First-principles data

According to r²SCAN, tetragonal lithium barium osmium oxide Li2BaOs2O7 (I4/mmm) has a net spin moment of 0.00 μB/atom.